formula; space group; method; remark; result
trigonal NbPtSe3Te; #156; rVV10; -; density of states within about 0.4 eV of the Fermi level 0.413 states/eV per atom
CsCl-type HgNd; -; LDA+U; doubtful: the run may have ended in a false, metastable or unconverged electronic or spin state; "density of states within about 0.4 eV of the Fermi level 0.732 states/eV per atom; spin polarisation near the Fermi level 14.15 %; largest spin moment on one atom 3.847 μB"